Compound; Space group; Case; Method; Remark; Result
Al2Se3; Cc; -; DD-r²SCANH with spin-orbit coupling; -; excess of the least direct gap over the band gap by DD-r2SCANH 0.02 eV
Tl2MoO4; C2; -; r²SCAN; -; electronic permittivity by r2SCAN 4.50
CaZnSeS; P3m1; -; HSE06; -; formation energy -1.41 eV/atom
HfZrCu2Ga2; Pmc21; -; r²SCAN; the magnetic order is undecided; "largest atomic moment 0.13 μB; magnetisation 0.06 T; size of the spin polarisation at Fermi level 23 %; lead of parallel spins over the best other order 1 meV per magnetic atom"
Fe7Co4Ga; C2/m; -; r²SCAN; -; "shear modulus 105 GPa; Young's modulus 267 GPa"
PrRhI; P-3m1; -; r²SCAN+rVV10; -; bulk modulus 39 GPa
(021)-oriented ZrSi2-type HfGe2 surface; -; -; RPBE; -; adsorption energy of O by RPBE -0.91 eV
(011)-oriented Gd11YAl20O48 surface; F222; -; r²SCAN; -; surface energy 1.69 J/m2
Zn4Se3S; P-43m; -; an optimally tuned hybrid with spin-orbit coupling; -; calculated band gap 3.04 eV
SrZnBi2; I4/mmm; neutral vacant Bi site, Bi-rich; r²SCAN+rVV10; -; formation energy 0.94 eV
Zr3TiN; C2/m; -; PBEsol; -; formation energy -0.78 eV/atom
Rb6PdSn2; R-3m; -; r²SCAN; -; "density 3.55 g/cm³; cohesive energy 1.81 eV/atom; states at Fermi level 0.35 per eV per atom"
monoclinic AlNbO4; -; -; r²SCAN; -; electronic permittivity by r2SCAN 3.90
Fe7Ti5O18; P1; -; r²SCAN+U; -; "shear modulus 71 GPa; Young's modulus 189 GPa"
Ba3Zr2O6; I4/mmm; -; r²SCAN, harmonic; -; "lowest optical phonon at Γ (negative if imaginary) by r2SCAN 61 cm⁻¹; highest phonon at Γ without the LO shift by r2SCAN 531 cm⁻¹; lowest phonon among the waves that double the cell (negative if imaginary) by r2SCAN 36 cm⁻¹; most imaginary phonon (negative, or 0 if there is none) by r2SCAN 0 cm⁻¹; top of the phonon spectrum by r2SCAN 719 cm⁻¹; mean phonon frequency by r2SCAN 242 cm⁻¹"
MnBO3; C2/c; -; r²SCAN+U; -; formation energy -2.35 eV/atom
PdBe16Sn15As32; P-4; -; r²SCAN; -; volume 22.0 Å³/atom
(221)-oriented V2MoRe surface; Fm-3m; -; r²SCAN; -; surface energy 3.47 J/m2
(010)-oriented CaGa2Te4 surface; Cccm; -; r²SCAN; -; surface energy 0.29 J/m2
(101)-oriented BaPd2Zn2 surface; Fddd; -; r²SCAN; -; surface energy 0.77 J/m2
Sr3Pb2MgO8; Pm; -; r²SCAN; -; formation energy -2.17 eV/atom
LiBC; P63/mmc; start: r²SCAN; G0W0@r²SCAN; -; "least direct gap by G0W0 from r2SCAN 2.05 eV; excess of the least direct gap over the band gap by G0W0 from r2SCAN 0.34 eV"
TaRhAl; Pnma; -; r²SCAN; -; bulk modulus 178 GPa
HgCd3O4; Pmn21; -; r²SCAN; -; "density 7.54 g/cm³; energy above competing phases 111 meV/atom; cohesive energy 2.81 eV/atom"
PtGeAs; P2/m; (110) surface; RPA, on RPBE's structures; -; "adsorption energy of OH in the RPA -0.23 eV; adsorption energy of O in the RPA 0.56 eV; adsorption energy of O less that of OH in the RPA 0.79 eV"
BaO2·8H2O; C2/c; -; r²SCAN; -; volume 8.7 Å³/atom
BaSnF6; R-3; -; HSE06; -; calculated least direct gap 7.84 eV
La2ZnO4; P42/ncm; -; the study of doping limits (r²SCAN, against HSE06's band edges); -; "p-type doping limit above the valence-band top -0.21 eV; n-type doping limit below the conduction-band bottom 1.569 eV"
Pt5InGe; P4/mmm; -; r²SCAN; -; "density 16.88 g/cm³; energy above competing phases -13 meV/atom; cohesive energy 5.39 eV/atom; states at Fermi level 0.43 per eV per atom"
beta-Y2Si2O7; C2/m; -; HSE06; -; calculated band gap 6.62 eV
(101)-oriented Ag4As2O5 surface; Pnna; -; r²SCAN; -; surface energy 0.03 J/m2
AuScO2; P63/mmc; -; r²SCAN; -; "density 8.24 g/cm³; energy above competing phases 17 meV/atom; cohesive energy 5.71 eV/atom"